First-principles data

Ag2CdSiSe4 (space group I-42m), Pt substituting for Ag, 1 in 8; DFT (r2SCAN); calculated gap between filled and empty levels: 0.000 eV
germanium-III, substitutional W atom (site 1 of 2), 1 in 48; DFT (LDA) (remark: doubtful: it includes the strain energy of another functional's geometry); substitution energy: 3.83 eV
L12-ordered Fe$_3$Pt, Au at the Fe position, 1 in 24; HSE12; largest spin moment on one atom: 3.410 μB
SrPd2Ga3 (space group P6/mmm), neutral Sr vacancy, 36-atom cell; BEEF-vdW; density of states within about 0.4 eV of the Fermi level: 0.496 states/eV per atom
Y$_2$CoNiB$_2$N$_2$ (space group P$\bar{4}$m2, no. 115), neutral Co interstitial, 32-atom cell; DFT (LDA); density of states within about 0.4 eV of the Fermi level: 0.365 states/eV per atom; spin polarisation near the Fermi level: -5.76 %; net spin moment of the cell: 1.101 μB; largest spin moment on one atom: 0.646 μB
Sc$_2$CoAs (space group Amm2, no. 38), Zn at the As position, 1 in 6; PET-OMat-S (machine-learned potential); substitution energy: 2.31 eV
(10$\bar{1}$0) ScAgGa surface (space group P$\bar{6}$2m, no. 189), 19.2 Å film; DFT (PBEsol); surface energy: 1.53 J/m2
(100) Ir$_3$Rh surface (space group I4/mmm, no. 139), 5.7 Å film; hybrid DFT (HSE06) (remark: doubtful); density of states within about 0.2 eV of the Fermi level: 1.021 states/eV per atom
Ca3Ni2Ga3 (space group C2/m); HSEsol; density of states within about 0.2 eV of the Fermi level: 0.402 states/eV per atom
(100) La$_6$PtZn$_5$ surface (space group Cmmm, no. 65), 7.8 Å film; r2SCAN+rVV10; density of states within about 0.2 eV of the Fermi level: 0.867 states/eV per atom
(010) Ca$_5$LaN$_4$ surface (space group C2/m, no. 12), 3.6 Å film; DFT (r2SCAN); surface energy: 0.82 J/m2
(100) WCrB$_2$ surface (space group I4$_1$md, no. 109), 7.5 Å film; DFT (PBEsol); work function: 4.76 eV
SrP (space group P-62m), Se substituting for P (site 1 of 2), 1 in 18; hybrid DFT (HSE06); substitution energy: -0.24 eV
(100) TlSe-type In$_{0.5}$Ga$_{0.5}$Te surface, 8.3 Å film; DFT (PBEsol); electron affinity: 4.68 eV
rock-salt MgSe (space group Fm-3m), Ag substituting for Mg, 1 in 27; DFT (r2SCAN); lattice constant a: 5.477 Å; mean distance from the doped site to its 6 nearest neighbours: 2.784 Å; change in volume per atom: 0.242 %
ZrTi3Zn8 (space group P3m1), neutral Zn vacancy (site 1 of 4), 36-atom cell, from the pure elements; SOGGA11 (remark: doubtful: it includes the strain energy of another functional's geometry); defect formation energy: 1.07 eV
Sn$_2$O$_3$ (ditin trioxide) (space group R$\bar{3}$, no. 148); DFT (LDA); onset of strong absorption (10 per μm): 2.860 eV; reflectance at 589 nm: 18.51 %; refractive index at 589 nm: 2.510; extinction coefficient at 589 nm: 0.000; refractive index at 193 nm: 1.906; extinction coefficient at 193 nm: 1.005
VMn (space group Pm-3m); rMS-RPBEl; density of states within about 0.4 eV of the Fermi level: 0.384 states/eV per atom
Co$_6$GaAl$_5$ (space group Cmmm, no. 65); MACE-MPA-0 (machine-learned potential); bulk modulus: 189 GPa
Ti3TaSn2 (space group P-3m1), neutral Sn-on-Ta antisite, 54-atom cell; TASK; density of states within about 0.4 eV of the Fermi level: 0.715 states/eV per atom
ordered Hf$_{0.25}$Zr$_{0.25}$Ti$_{0.5}$S$_2$ (space group C2/m, no. 12), ultrathin sheet, 2 layers; rVV10; hole mass (harmonic mean over directions): 0.240 m_e
(001) Sc$_2$Ta$_3$C$_4$ surface (space group C2/m, no. 12), 6.9 Å film; MACE-MPA-0 (machine-learned potential); surface energy: 1.54 J/m2
Au$_7$AgIn$_6$Sn$_2$ (space group Pmm2, no. 25), Bi at the Sn position (next to 2 Ag and 5 Au), 1 in 4; hybrid DFT (HSE06) (remark: doubtful); substitution energy: 0.12 eV
(110) ordered Ta$_{0.5}$Nb$_{0.5}$W$_{0.5}$Mo$_{0.5}$ surface (space group F$\bar{4}$3m, no. 216), 6.8 Å film; rMS-RPBEl; density of states within about 0.2 eV of the Fermi level: 1.023 states/eV per atom
Hf$_3$Ti$_3$CoSb$_2$ (space group P$\bar{6}$2m, no. 189); OFR2; energy of formation: -0.46 eV/atom
Sr$_2$Pd$_4$Sn$_3$As (space group P$\bar{4}$m2, no. 115), Ni at the Pd position (site 3 of 3), 1 in 16; MACE-MPA-0 (machine-learned potential); substitution energy: 0.67 eV
Co3Ga2Ge2 (space group Immm), (100) surface, 5.8 Å film; hybrid DFT (HSE06); density of states within about 0.2 eV of the Fermi level: 0.442 states/eV per atom
HfPt$_4$Se$_{10}$ (space group P$\bar{3}$m1, no. 164), neutral vacancy on the Se sublattice (site 3 of 5), 45-atom cell; HISS; density of states within about 0.4 eV of the Fermi level: 0.142 states/eV per atom
HfIr$_6$Ga$_5$ (space group Immm, no. 71), neutral Ir-on-Ga antisite defect (next to 6 Ga and 8 Ir), 24-atom cell; HISS; density of states within about 0.4 eV of the Fermi level: 0.221 states/eV per atom
(110) MgPd$_2$Ga surface (space group Fm$\bar{3}$m, no. 225), 6.5 Å film; r2SCAN+rVV10; work function: 4.46 eV
bcc gold, substitutional Rh atom, 1 in 32; PET-OMat-S (machine-learned potential); substitution energy: 0.56 eV
(010) Sc$_6$Sb$_5$Se surface (space group C2/m, no. 12), 18.3 Å film; SOGGA; density of states within about 0.2 eV of the Fermi level: 0.398 states/eV per atom